Within DD-RSH-CAM, the point defect Cu_i in ZnTe (remark: the guest may have taken a host atom's site) is found to have a r_min(Cu–Zn), charge state q = -1 of 2.55 Å.